Calculated properties

C2FeSc2 in C2/m was studied in PBEsol, where its magnetic moment per atom equals 0.10 Bohr magnetons per atom.

Within PBEsol, a (110) slab of Co2MgNb (about 11 Å thick, with In for the outermost Mg) is found to have a magnetic moment per atom of 0.01 Bohr magnetons per atom.

Co3Hf4Ir4NiZr4 in P-43m was studied in HSE12s (remark: not the ground state), where its magnetic moment per atom equals 0.38 Bohr magnetons per atom.

A (110) slab of AlCo2NiPt2 (about 8 Å thick, with B for the outermost Al) was studied in PBEsol, where its magnetic moment per atom equals 0.64 Bohr magnetons per atom.

As2Cr3Fe3Ge(10-10) in P-62m (20.4 Å film) was studied in PBEsol, where its magnetic moment per atom equals 0.77 Bohr magnetons per atom.

A (111) slab of FeGa6Y2 (about 15 Å thick (on the ordered crystal's own axes), with In for the outermost Ga) was studied in LDA, where its magnetic moment per atom equals 0.22 Bohr magnetons per atom.

CrMnNi4 in Amm2 was studied in PBEsol (remark: doubtful), where its magnetic moment per atom equals 0.27 Bohr magnetons per atom.

Within PBEsol, Co2Ge in Pnma is found to have a magnetic moment per atom of 0.25 Bohr magnetons per atom.